Calculated properties

Formula & Symmetry & Case & Functional & Result \\
\hline
InAlO$_{3}$ & R3c & ε$_{biax}$ = +1.5% in the (0001) plane & PBE & volume per atom 11 Å3/atom \\
CaLaPd$_{4}$As$_{4}$ & C2/m & - & SevenNet-l3i5 (machine-learned potential) & bulk modulus K 94 GPa \\
TaZr$_{2}$P$_{3}$ & I4/mmm & - & revTPSS & D(E) averaged from about 0.2 eV below to about 0.2 eV above E$_{F}$ 0.503 states/eV per atom \\
In$_{3}$NAsSb & P3m1 & at 1 GPa & SevenNet-l3i5 (machine-learned potential) & volume per atom 26 Å3/atom \\
ordered Ta$_{0.5}$Nb$_{0.5}$P & Pc & ε$_{biax}$ = +3% in the (001) plane & PBEsol & volume per atom 16 Å3/atom \\
PtNiGe$_{2}$ & Pmn2$_{1}$ & - & PBE & lattice parameter along the a axis 3.650 Å; b 5.578 Å; c-axis lattice parameter 6.064 Å; mass density 10.73 g/cm3; average nearest-neighbor distance ⟨d$_{NN}$⟩ 2.450 Å; distance from germanium to the closest atom in its first coordination shell 2.438 Å \\
InVP2I2 & P-6m2 & - & optB88-vdW & D(E) averaged from about 0.2 eV below to about 0.2 eV above E$_{F}$ 0.449 states/eV per atom \\
Ti$_{2}$Nb$_{3}$MoN$_{6}$ & Cm & - & PBE & ΔH$_{f}$ -1.1 eV/atom \\